DFT results

With ωB97M-V/SMD//B3LYP-D4, we obtain for the first intermediate in the aqueous cleavage of the Si-Si bond of SiH(OSiH3)(SiH3)-SiH3 (a cluster model of silicon's native oxide) by water (helped by NH3) (3 further explicit waters, etchant at 1 mol/L, associative path; at this point: adduct) a Si-Si Wiberg bond order (bond to the leaving group) of 0.95, an intrinsic atomic orbital charge on the central Si of 0.70 e and an intrinsic atomic orbital charge on the leaving Si of 0.33 e.